Calculated properties

crystal; symmetry; theory; result
Sc4As3S; Cmmm; r2SCAN; "elastic constant (C11) 177 GPa; elastic constant (C12) 34.9 GPa; elastic constant (C13) 70.3 GPa; elastic constant (C22) 216 GPa; elastic constant (C23) 35.9 GPa; elastic constant (C33) 177 GPa"
tetragonal Ta-Nb-Pt compound TaNb5Pt2; No. 115; r2SCAN; "unscreened plasma energy of free electrons 2.57 eV; least unscreened plasma energy over polarisations 2.50 eV; lowest plasmon 16.33 eV; plasmonic quality −ε1/ε2 at 633 nm 0.14; sunlight absorbed by an opaque piece 33 %; daylight through a 10 nm film 11 %"
orthorhombic titanium tin selenide (TiSnSe3); No. 62; r2SCAN+rVV10 shifted to the HSE06 gap; "refractive index at long wavelengths 3.81; electronic permittivity 14.5; refractive index at 589 nm 3.70; birefringence at long wavelengths 0.420; birefringence at 589 nm 0.490; onset of direct absorption at 1 per μm 0.77 eV"
orthorhombic Ni-In-Sn compound Ni2InSn; No. 25; r2SCAN; "unscreened plasma energy of free electrons 4.53 eV; least unscreened plasma energy over polarisations 3.14 eV; lowest plasmon 13.11 eV; plasmonic quality −ε1/ε2 at 633 nm 0.54; sunlight absorbed by an opaque piece 40 %; daylight through a 10 nm film 40 %"
monoclinic CsAlF4·2H2O; No. 15; r2SCAN; "electron density of states mass 0.51 m_e; effective density of conduction states at 300 K 9.1e+18 per cm³; distance to the next conduction band 1.68 eV; hole mass 16 m_e; hole density of states mass 13 m_e; effective density of valence states at 300 K 1.1e+21 per cm³"
orthorhombic rubidium calcium chloride (RbCa2Cl5); No. 71; r2SCAN+rVV10; formation energy -2.69 eV per atom
orthorhombic Ba4Ag4Si2Te9; No. 55; r2SCAN+rVV10; calculated least direct gap with spin-orbit coupling 0.94 eV
monoclinic Y-Au-Zn compound YAuZn11; No. 12; r2SCAN; "shear modulus 52.8 GPa; Young's modulus 135 GPa; Poisson ratio 0.27; density 8.28 g/cm³; hydrostatic bulk modulus 99.3 GPa; universal anisotropy index 0.23"
orthorhombic calcium tin iodide (Ca3SnI2); No. 71; r2SCAN+rVV10 shifted to the HSE06 gap; "calculated onset above band gap 0.21 eV; onset of direct absorption at 10 per μm 1.72 eV; direct absorption at 589 nm 21 per μm; efficiency of an ideal solar cell 0.5 μm thick by direct absorption 13.7 %"
orthorhombic CH6CdCl3N3; No. 62; r2SCAN+rVV10; "mean Bader basin volume (Cd) 15.6 Å³; mean Bader basin volume (C) 4.5 Å³; mean Bader basin volume (N) 18.2 Å³; mean Bader basin volume (H) 3.2 Å³; mean Bader basin volume (Cl) 32.2 Å³"
orthorhombic V-Rh compound V2Rh3; No. 71; r2SCAN; states at the Fermi level 0.94 per eV per atom
rhombohedral lithium mercury manganese bromide (Li2HgMnBr6); No. 146; HSE06; calculated band gap 2.68 eV
C14H10N4O6; P21/c; r2SCAN+rVV10; distance to the next valence band 0.00 eV
trigonal barium cerium tin oxide (Ba3CeSn2O9); No. 164; r2SCAN; formation energy -2.80 eV per atom
rhombohedral platinum aluminum boride (Pt3AlB); No. 167; r2SCAN; "field gradient Vzz (Al) 2.64 ×10²¹ V/m²; field gradient's asymmetry (Al) 0.00; quadrupole coupling size (Al) 9.36 MHz; highest NQR line (Al) 2.81 MHz; field gradient Vzz (B) 1.20 ×10²¹ V/m²; field gradient's asymmetry (B) 0.00"
triclinic BaGa2SiS6; No. 1; r2SCAN; "electrons per atom (filled shells, Ba 5p) 6.0; band centre from the valence band top (filled shells, Ba 5p) -12.26 eV; electrons per atom (filled shells, Ga 4s) 1.0; band centre from the valence band top (filled shells, Ga 4s) -7.25 eV; electrons per atom (filled shells, Ga 4p) 1.7; electrons per atom (filled shells, Si 3p) 2.2"
Ni2CuGa; P4/mmm; r2SCAN; "electrons per atom (filled shells, Ni 3d) 8.9; band centre from the Fermi level (filled shells, Ni 3d) -1.74 eV; electrons per atom (filled shells, Cu 3d) 9.7; band centre from the Fermi level (filled shells, Cu 3d) -3.20 eV; electrons per atom (filled shells, Ga 4s) 1.3; band centre from the Fermi level (filled shells, Ga 4s) -7.34 eV"
trigonal barium magnesium cadmium bromide (BaMgCdBr6); No. 163; r2SCAN+rVV10; calculated band gap 4.15 eV
hexagonal Sc-Zr-Ru-Bi compound Sc3Zr3RuBi2; No. 189; r2SCAN; "mean Bader charge (Sc) 1.34 e; mean Bader charge (Zr) 0.86 e; mean Bader charge (Ru) -2.93 e; mean Bader charge (Bi) -1.85 e"
trigonal La-Y-Pd-Ga compound LaYPd2Ga2; No. 164; r2SCAN; volume 21.3 Å³ per atom
triclinic YPSe2S2; No. 2; r2SCAN+rVV10; "hole density of states mass 2.7 m_e; effective density of valence states at 300 K 1.1e+20 per cm³; distance to the next valence band 0.13 eV"
monoclinic Rh-Pt-Zn compound Rh2PtZn; No. 8; r2SCAN; volume 14.0 Å³ per atom
double perovskite NaGdMgWO6; -; r2SCAN; "mean Bader charge (Na) 0.89 e; mean Bader charge (Gd) 2.18 e; mean Bader charge (Mg) 1.77 e; mean Bader charge (W) 3.12 e; mean Bader charge (O) -1.33 e"
hexagonal Nb4GaC2Sb; No. 187; r2SCAN; calculated band gap 0.00 eV